First-principles data

Task: estimate the r2SCAN molecular dynamics result for one impact of a neutral 25 eV Ar atom on non-crystalline SiO₂ with 2.1 O–Si(CH3)3 and 2.1 OH per nm² (perpendicular incidence, target point 0.1 Å from the highest Si, line 1.55 Å from H lying 1.8 Å above the top and 1.67 Å from H lying 1.9 Å above the top, substrate at 0 K) (remark: one trajectory, not a mean; a learned potential made the glass).
Answer: largest depth attained by Ar along the inward normal from the uppermost host atom (negative above it) -1.31 angstrom, smallest projectile–C internuclear distance during the collision 2.13 angstrom, smallest projectile–H internuclear distance during the collision 1.94 angstrom, smallest projectile–O internuclear distance during the collision 3.06 angstrom and smallest projectile–Si internuclear distance during the collision 1.56 angstrom

Q: What does HSE give for the zinc–vacancy complex (Zn_{Al}–V_{O}) in corundum (aluminium oxide) (ground-state configuration in each charge state) (remark: not checked against measurements)?
A: The acceptor ionization energy (0/−1) is 3.97 eV, the pressure coefficient of ε(0/-1) − EV is -3 meV/GPa and the pressure dependence of the (0/-1) level depth below EC, d(EC − ET)/dP is 54 meV/GPa.

Task: estimate the r²SCAN result for interstitial O near the interface of SiO2 on the polar faces of Al0.25Ga0.75N (5.1 Å into the Al0.25Ga0.75N from interface 2, the N face, (000-1), of Al0.25Ga0.75N against SiO2, bonded to 2 Al + 2 Ga at charge +2, bonded to 3 Al at charge -2) (remark: one site in one model; a metastable level in HSE06; the same calculation in HSE06 missed its lab check).
Answer: 0/-1 trap level above the Al₀.₂₅Ga₀.₇₅N valence band edge 2.49 eV

Q: What does r2SCAN+rVV10 with HSE06 band edges give for interstitial Si in stibnite Sb2S3 in Pnma (remark: a further charge may be stable; a lower state may be missing)?
A: The most positive stable charge is 4 e and the minimum stable charge q_min is 0.00 e.

Q: What does r2SCAN+rVV10 on rev-vdW-DF2 geometries give for an ordered monolayer of the carboxylic acid C7H6O2 (R-COOH → RCOO* + ½ H2, R = phenyl) on bare tetragonal W2N(001), of the β-Mo2N type (3.64 molecules per nm², 2 per cell) (remark: not checked against measurements)?
A: The work function Φ of the uncoated substrate is 3.92 eV.

Q: What does r²SCAN give for interstitial C paired with Co substituting for Cu in copper in Fm-3m (108-site cell, d_pair = 4.03 Å, 1 host neighbor in common, CN(C–Cu) = 6)?
A: The relaxation volume difference ΔΩ_rel (pair minus sum of isolated defects) is -0.1 Å³, the maximum displacement d_max of the host atoms is 0.12 angstrom, the net Bader charge of cobalt is 0.19 e, the d_min(Co-Cu) is 2.48 angstrom, the off-centre shift of cobalt relative to its lattice site is 0.03 angstrom and the net Bader charge of carbon is -0.93 e.

Task: estimate the rev-vdW-DF2 result for (CH3)2NNH2 adsorbed on Ir(111) precovered with 7.8 Cl per nm² (1.03 nm² cell) (remark: the search may have missed a lower arrangement of the layer).
Answer: closest N(ads)–Ir(surf) contact 2.10 angstrom, r(C–N) within the adsorbate 1.49 angstrom and N–N bond distance in the adsorbate 1.48 angstrom

Task: estimate the r²SCAN result for an ordered alloy with Cd on 1 of 16 Mo sites in Mo in Im-3m (neutral Mo15Cd cell of symmetry Pm-3m, in tension along [100], other stresses relaxed).
Answer: transverse strain ε⊥ orthogonal to [010] and the load under an applied tensile strain of 1% -0.3 %, transverse strain ε⊥ orthogonal to [010] and the load under an applied tensile strain of 2.5% -0.7 %, transverse strain ε⊥ orthogonal to [010] and the load under an applied tensile strain of 5% -1.4 %, transverse strain ε⊥ orthogonal to [010] and the load under an applied tensile strain of 7.5% -2.1 %, transverse strain ε⊥ orthogonal to [010] and the load under an applied tensile strain of 10% -2.9 % and transverse strain ε⊥ orthogonal to [010] and the load under an applied tensile strain of 11.2% -3.3 %

Task: estimate the HSE result for interstitial Na in cubic La2O3 in Ia-3 (with the pure elements as reservoirs) (remark: a lower state may be missing; not checked against measurements).
Answer: ΔHf (EF = E_VBM + Eg/2) 0.11 eV, lowest-formation-energy charge state at midgap 1 e, formation energy E_f of the defect with charge +1 for a Fermi level at the top of the valence band -2.36 eV and formation energy E_f of the defect with charge 0 for a Fermi level at the top of the valence band 2.14 eV

Task: estimate the PBEsol ΔSCF on r2SCAN+rVV10 geometries result for an Al atom (in C4H10AlO; bonded to O and C, and to 2 W of the surface) of the adsorbed product of the step AlMe2(OiPr) → AlMe(OiPr)* + Me* on clean (110) surface of tungsten (at a coverage of 0.88/nm²) (remark: not checked against measurements; the product may have lower forms).
Answer: core-level Al 2p3/2 binding-energy shift (relative to Al bonded to O and 2 C in gaseous AlMe2(OiPr), after adding the adsorbate-free surface's work function) -1.73 eV

Q: What does r²SCAN give for Hf in P63/mmc (in tension along [10-10], other stresses relaxed) (remark: past the first instability in r2SCAN)?
A: The length of the most stretched Hf–Hf bond at 22.5% tensile strain is 3.724 angstrom, the length of the most stretched Hf–Hf bond at 25% tensile strain is 3.787 angstrom and the length of the most stretched Hf–Hf bond at 27.5% tensile strain is 3.851 angstrom.

Task: estimate the RPBE//r2SCAN+rVV10 result for the reaction O-H* + SiBr4 → O-SiBr3* + HBr (first ligand exchange) on hydroxylated monoclinic HfO₂ (-111) with terminal and bridging OH densities of 2.3 and 2.3 nm⁻² respectively (cell area 1.31 nm²) (remark: not checked against measurements).
Answer: energy of adsorption of the unreacted species (exothermic taken as negative) 0.75 eV, energy of the separated products relative to the separated reactants for the best site identified 0.08 eV and relative energy of the adsorbed product state before desorption (separated reactants = 0) 1.20 eV